Calculated properties

the β-AlxIn1−xGaO3 (x = 0.75)/β-(AlxGa1−x)2O3 (x = 0.375) interface, coherently strained to (010)-oriented β-Al0.75In0.25GaO3 was studied in a dielectric-dependent hybrid+SOC (remark: this method failed a lab check: barrier for holes), where its hole barrier from the first layer into the second equals -0.00777 eV. Within DFT-r2SCAN, W3Ga deposited on a-HfO2 (remark: a learned potential made the glass; this method failed a lab check: effective work function on HfO₂) is found to have an effective work function of 3.92 eV.